First-principles data

Fe2CaS4 in Cccm was studied in r2SCAN meta-GGA, where its magnetic moment per atom equals 0.00 Bohr magnetons per atom.
Within r2SCAN meta-GGA, NbAu5Ga2 in Pmc21 (no spin) is found to have a mass density of 14.55 g/cm^3, an E_coh of 3.74 eV per atom and a D(EF) of 0.447 per eV per atom.
ZnCr4SiB4 in Cmmm was studied in r2SCAN meta-GGA, where its formation enthalpy equals -0.25 eV per atom.
Within DFT (PBE), AuSr2BrF2 in P4mm is found to have a formation enthalpy of -2.60 eV per atom.
Rb2CsP in Fm-3m was studied in r²SCAN+rVV10, where its mass density equals 3.87 g/cm^3, its signed distance to the hull of all other phases (positive above) equals 0 meV/atom and its E_coh equals 1.81 eV per atom.
AuCu3-type UGe3 in Pm-3m was studied in DFT (PBE), where its formation enthalpy equals -0.33 eV per atom. In experiments on UGe3 (Pm-3m), the formation enthalpy is -25.5 kcal/mol, or -0.276 eV/atom (298 K).
Within r²SCAN+U, CoNiF5 in C2 is found to have a formation enthalpy of -2.17 eV per atom.
NbMg2N3 in Cmcm was studied in r2SCAN meta-GGA, where its mean atomic volume equals 12.2 Å³/atom.
Lu3C2Cl in P-3m1 was studied in r2SCAN meta-GGA, where its mass density equals 9.43 g/cm^3 and its E_coh equals 6.06 eV per atom.
Sr2Sb2O2S3 in C2 was studied in r2SCAN meta-GGA, where its mean atomic volume equals 22.3 Å³/atom.
Mn3FeSb4 in P63/mmc was studied in r2SCAN meta-GGA, where its formation enthalpy equals -0.11 eV per atom.
VMn3Rh4 in Im-3m was studied in r2SCAN meta-GGA, where its magnetic moment per atom equals 1.77 Bohr magnetons per atom.
manganese(II) orthosilicate in I-42d was studied in r2SCAN meta-GGA, where its mass density equals 3.92 g/cm^3, its signed distance to the hull of all other phases (positive above) equals -13 meV/atom and its E_coh equals 5.63 eV per atom. In the lab, Mn2SiO4 (tephroite, Pnma) shows a density of 4.043 g/cm³.
NaAcSiSe4 in P21 was studied in r²SCAN+rVV10, where its mass density equals 5.07 g/cm^3, its signed distance to the hull of all other phases (positive above) equals -7 meV/atom and its E_coh equals 4.36 eV per atom.
Ba2Al6S11 in P1 was studied in r2SCAN meta-GGA, where its formation enthalpy equals -1.57 eV per atom.
Within DFT (PBE), Mo3N2 in I4/mmm is found to have a shear modulus of 138 GPa and a Young's modulus E of 362 GPa.